Computed values

PtSeSr2 in R-3m / r²SCAN / mean NN distance: 3.100 Å / a: 4.379 Å / unit-cell parameter c: 21.66 Å / average distance from the Sr site to its 6 nearest neighbors: 3.106 Å
AlBaCuSi2 in I-4m2, +1.6% uniaxial strain along [001], other dimensions held / r²SCAN / mean NN distance: 2.722 Å / distance from silicon to the closest atom in its first coordination shell: 2.557 Å / maximum first-shell Si–neighbour separation r_max: 2.570 Å
zinc-blende indium mononitride, +2.4% uniaxial strain along [111], other dimensions held / r²SCAN / mean NN distance: 2.181 Å / distance from indium to the closest atom in its first coordination shell: 2.181 Å / maximum first-shell In–neighbour separation r_max: 2.195 Å
Al2MoNi in Fm-3m, +3% biaxial strain in the (001) plane, other dimensions held / GGA-PBEsol / mean NN distance: 2.639 Å / distance from molybdenum to the closest atom in its first coordination shell: 2.639 Å / maximum first-shell Mo–neighbour separation r_max: 2.639 Å
In5P4Sb in I-4, on the lattice of In5As4Sb / r²SCAN / mean NN distance: 2.654 Å / average distance from the P site to its 4 nearest neighbors: 2.643 Å
InNaP2S3Se3 in P1, on the lattice of NaAlP2Se3S3 / HSE06+D3 / mean NN distance: 2.196 Å / average distance from the In site to its 6 nearest neighbors: 2.684 Å
CGe2SnTi2 in I-4m2, on the lattice of SnSi2CGe2 / GGA-PBEsol / mean NN distance: 2.245 Å / average distance from the Ti site to its 2 nearest neighbors: 1.977 Å
MnNi2Ga in P4/mmm, on the lattice of MnIr2Ga / r²SCAN / mean NN distance: 2.617 Å / average distance from the Ni site to its 8 nearest neighbors: 2.617 Å
Hg6S2Se5Zn in R3m, +3.38% shear strain between [0001] and [1-100] / r²SCAN / mean NN distance: 2.577 Å / distance from zinc to the closest atom in its first coordination shell: 2.448 Å / maximum first-shell Zn–neighbour separation r_max: 2.554 Å
S5SeSn2Zr in P3m1, +1.6% biaxial strain in the (0001) plane, other dimensions held / r2SCAN+D3(BJ) / mean NN distance: 2.602 Å / distance from selenium to the closest atom in its first coordination shell: 2.687 Å / maximum first-shell Se–neighbour separation r_max: 2.687 Å
Ba2O9SrZr3 in P3m1, on the lattice of Ba2SrTi3O9 / GGA-PBEsol / mean NN distance: 2.136 Å / average distance from the Zr site to its 6 nearest neighbors: 1.978 Å
tantalum disulphide in R-3m, +2.25% shear strain between [11-20] and [1-100] / r2SCAN+D3(BJ) / mean NN distance: 2.459 Å / distance from tantalum to the closest atom in its first coordination shell: 2.459 Å / maximum first-shell Ta–neighbour separation r_max: 2.469 Å